Cl* on O-precovered, Si-terminated tetragonal MoSi$_{2}$(112) (9.7 O/nm²), 1.24 nm² cell; rev-vdW-DF2 (remark: the surface itself rearranges; the layer rearranges into a lower form than its reference; the layer has a lower arrangement that the search missed; the search may have missed a lower arrangement of the layer; may include a further rebuilding of the surface); nearest surface Si distance from adsorbate Cl: 2.07 Å
atomic Cl adsorbed on Si-terminated NiSi2(111) precovered with 3.3 (EtCp) per nm², 1.54 nm² cell; rev-vdW-DF2 (remark: the layer rearranges into a lower form than its reference; the search may have missed a lower arrangement of the layer); nearest surface Si distance from adsorbate Cl: 2.12 Å